Si-site P at the commensurate MoSi2(110)/TaN(0001) heterointerface, with tetragonal MoSi2 and Ta-terminated TaN of WC type, optimal segregation site, A = 0.71 nm² per solute, coincidence lattice of 4:9 surface meshes, azimuthal rotation 0.1°, TaN strained by 2.8% and 2.5%
functional: DFT (r2SCAN)
remark: an idealized interface, with no sites tried inside the TaN
shortest P-Mo distance from the solute: 2.42 Å
shortest P-Ta distance from the solute: 2.47 Å
shortest P-Si distance from the solute: 2.49 Å
Bader charge of the P solute: -1.00 e
Voronoi volume of the P solute: 13.2 Å³